Formula & Space group & Method & Result \\
\hline
Nb5Pd4Si4 & I4/m & r²SCAN & imaginary part of the interband dielectric function at 0.5 eV 76; imaginary part of the interband dielectric function at 0.75 eV 53; imaginary part of the interband dielectric function at 1 eV 41; imaginary part of the interband dielectric function at 1.25 eV 32; imaginary part of the interband dielectric function at 1.5 eV 27; imaginary part of the interband dielectric function at 2 eV 21 \\
orthorhombic HgCdOSe & No. 29 & r²SCAN & atomic volume 21.5 Å³/atom \\